gaseous Si(SiCl3)Cl2, name: dichloro(trichlorosilyl)silicon; binary-encounter-Bethe (BEB) theory on G0W0 levels//ωB97X-D3(BJ) (remark: not checked against measurements); total ionization cross section at an incident electron energy of 10 eV: 0.126 Å²; total ionization cross section at an incident electron energy of 12 eV: 0.443 Å²; total ionization cross section at an incident electron energy of 15 eV: 3.00 Å²; total ionization cross section at an incident electron energy of 20 eV: 8.71 Å²; total ionization cross section at an incident electron energy of 30 eV: 16.2 Å²; total ionization cross section at an incident electron energy of 50 eV: 21.8 Å²